Calculated properties

When TiZr3Hf2C2N4 (Amm2, orthorhombic) is calculated with revTPSS (remark: doubtful: it includes the strain energy of another functional's geometry), the mixing enthalpy with respect to I4mm HfZr2CN2 and I4mm HfTi2CN2 is 32.62 meV/atom.

We ran revTPSS on TiZrHfCN2 (Amm2, orthorhombic) (remark: doubtful: it includes the strain energy of another functional's geometry) and found that its mixing enthalpy with respect to I4mm HfZr2CN2 and I4mm HfTi2CN2 is 32.62 meV/atom.